Compound, Space group, Case, Functional, Remark, Result
Y6Al2N, Fm-3m, "neutral vacancy on the N sublattice, 36 atoms per supercell", LDA, -, density of states within about 0.4 eV of the Fermi energy 0.876 states/eV per atom
wolframite-type scandium niobate, -, "Al-on-Sc substitution, 1 of 4 replaced", r2SCAN, -, substitution energy 2.13 eV
MgZn2, C2/c, "(001) slab, 7.2 Å thick layer", r2SCAN, -, surface energy γ 0.53 J/m^2
ordered Cs0.5K0.5ClF, I4mm, "Ba-on-Cs substitution, 1 of 5 replaced", DD-RSH-CAM, -, calculated largest spacing between adjacent energy levels near the Fermi level 5.411 eV; calculated HOMO-LUMO gap 5.411 eV; total magnetization of the cell 1 μ_B; largest local magnetic moment (spin contribution) 0.484 μ_B
Rb3CrO8, I-42m, "Mn-on-Cr substitution, 1 of 4 replaced", r2SCAN, -, calculated largest spacing between adjacent energy levels near the Fermi level 0.926 eV; calculated HOMO-LUMO gap 0.926 eV
BaZnP, -, "(010) slab, ~12 Å thick, indexed on the ordered crystal's axes, outermost Zn replaced by Hg", HSE06, -, calculated min. direct gap 0.694 eV
ordered LuTa0.5Nb0.5O4, P2, "Zr-on-Lu substitution (site 2 of 2), 1 of 4 replaced", PBEsol, -, total magnetization of the cell 1 μ_B; largest local magnetic moment (spin contribution) 0.177 μ_B
"iron(II,III) oxide", Amm2, "Ga-on-Fe substitution (site 1 of 2), 1 of 18 replaced", r2SCAN, -, a-axis length 9.862 Å; b 2.779 Å; lattice constant c 9.816 Å; mean dopant–neighbour distance over the 6 closest atoms 2.066 Å; relative change in mean atomic volume -0.008 %
ErCo2Si2, I4/mmm, "(100) slab, 7.6 Å thick layer", PBEsol, -, calculated energy gap 0.00 eV
copper(I) iodide, -, "neutral antisite I on the Cu sublattice in a sheet, 36 atoms per supercell", r2SCAN, doubtful: a label or description may not fit the structure that was computed, z_max − z_min of the atomic positions 6.696 Å; average outward movement of the atoms coordinating the defect site 0.432 Å; largest displacement of a host atom 2.787 Å
V9Zn2Si16, P1, closely spaced impurity pair, r2SCAN, -, density of states within about 0.4 eV of the Fermi energy 0.439 states/eV per atom
CaRhP, P2_13, "S-on-P substitution, 1 of 8 replaced", HSE06, -, substitution energy -0.08 eV
ZnIn2SnO6, R3, "neutral Sn interstitial, 40-atom cell, from the pure elements", LDA, doubtful: it includes the strain energy of another functional's geometry, defect formation energy 5.16 eV
VWMoPd, I4mm, -, PBEsol, "doubtful: the average over energy may be far from the value at the Fermi level itself, and can even change the other way", density of states within about 0.4 eV of the Fermi energy 0.704 states/eV per atom
cubic calcium metasilicate perovskite, Pm-3m, "Pd-on-Ca substitution, 1 of 8 replaced", r2SCAN, doubtful: the cell's symmetry or starting geometry may have kept it from a lower structure, mean dopant–neighbour distance over the 12 closest atoms 2.544 Å
Ir4Al3Sn3, P2/m, -, r2SCAN, -, E_form -0.49 eV per atom
Ag2ClF2, Fddd, "(001) slab, 7.1 Å thick layer", r2SCAN+D3(BJ)-ATM, -, surface energy γ 0.34 J/m^2
ordered Mg0.5Cd0.25Zn0.25Se, I-42m, "(100) slab, 11.8 Å thick layer", r2SCAN, -, EA 5.32 eV
LaYAgCu, P4mm, "Fe-on-Cu substitution, 1 of 8 replaced", PBEsol, -, substitution energy 0.73 eV
germanium ditelluride, I-42d, "(110) slab, 8.3 Å thick layer", HSE06, -, ionization energy 4.54 eV
B2 ScIr, Pm-3m, "(110) surface, 13.5 Å film", SCAN+rVV10, doubtful: it includes the strain energy of another functional's geometry, surface energy γ 2.37 J/m^2
ordered TiTa0.5Nb0.5Al6, P4/mmm, -, r2SCAN, -, density of states within about 0.4 eV of the Fermi energy 0.289 states/eV per atom
L10 VIr, -, "Ge-on-Ir substitution, 1 of 16 replaced", HSE12s, -, density of states within about 0.4 eV of the Fermi energy 0.544 states/eV per atom
HfPt3S3Se5, Cm, -, HSE06+D3(BJ), -, calculated largest spacing between adjacent energy levels near the Fermi level 0.757 eV; calculated HOMO-LUMO gap 0.757 eV